bare θ-TaN(0001), ending in Ta, surface Ta atom (bonded to 3 N, and to O of the adsorbate; level with the adsorbate-free surface's top heavy atom; one of 2 alike) beside reacted HCOOH (split into CH2O (on Ta) and O (on Ta)), coverage 1.12 per nm² by RPBE ΔSCF on r2SCAN+rVV10 geometries (remark: its lab check passed, but had no case like this; the surface is metastable, as it has a lower form; other products may be lower) -> Ta 4f7/2 CLS relative to the substrate component -0.45 eV